Computed values

intermetallic YPdIn6 in P4/mmm, tetragonal | r²SCAN | formation energy per atom -0.3 eV per atom
HfTaB4 in P6/mmm | r²SCAN | formation energy per atom -0.9 eV per atom
C10H7O5W in P-1, triclinic | r2SCAN+rVV10 | formation energy per atom -0.4 eV per atom
TiIrSi (titanium iridium silicide) in Pnma, orthorhombic | r²SCAN | formation energy per atom -1.1 eV per atom
K2Pb2Te2Se in C2/m, monoclinic | r2SCAN+rVV10 | formation energy per atom -0.8 eV per atom
Ni2MnS4 in Imma | r²SCAN | formation energy per atom -0.6 eV per atom
Mn3Pd12Zn in P4/mmm | r²SCAN | formation energy per atom -0.4 eV per atom
intermetallic NiInBi in F-43m, cubic | r²SCAN | formation energy per atom 0.0 eV per atom
KTl2I3 (potassium thallium iodide) in Immm, orthorhombic | r2SCAN+rVV10 | formation energy per atom -1.0 eV per atom
Sr2CrNpO6 (strontium chromium neptunium oxide) in I4/m, tetragonal | r2SCAN+U | formation energy per atom -3.2 eV per atom
Cs2NaIF6 in P-1 | r²SCAN | formation energy per atom -2.4 eV per atom
Hf3Ni4Si2 (hafnium nickel silicide) in P-62m, hexagonal | r²SCAN | formation energy per atom -0.7 eV per atom
Ba2AsBr in R-3m | r2SCAN+rVV10 | formation energy per atom -1.9 eV per atom
La3Co3Sb in P21/m | r²SCAN | formation energy per atom -0.4 eV per atom
NaTlNpBr6 (sodium thallium neptunium bromide) in P-31c, trigonal | r2SCAN+rVV10 | formation energy per atom -1.5 eV per atom
Dy3ReO7 (dysprosium rhenium oxide) in C2221, orthorhombic | r²SCAN | formation energy per atom -3.2 eV per atom
Rb2RhI2Br4 in Fmmm | r2SCAN+rVV10 | formation energy per atom -1.1 eV per atom
Cs2Nb3F9 (cesium niobium fluoride) in C2/m, monoclinic | r²SCAN | formation energy per atom -3.0 eV per atom
intermetallic Ni3Cu2Zn3 in Immm, orthorhombic | r²SCAN | formation energy per atom -0.2 eV per atom
C4H5NO3 in P212121, orthorhombic | r2SCAN+rVV10 | formation energy per atom -0.4 eV per atom
ScNbNi2Sn2 in Pmn21 | r²SCAN | formation energy per atom -0.6 eV per atom
InPuOTe2 in P4/nmm, tetragonal | r2SCAN+rVV10 | formation energy per atom -1.6 eV per atom
Na4Au2BiAs (sodium gold bismuth arsenide) in Amm2, orthorhombic | r²SCAN | formation energy per atom -0.5 eV per atom
AgCrSnSe3 (silver chromium tin selenide) in Cmcm, orthorhombic | r²SCAN | formation energy per atom -0.5 eV per atom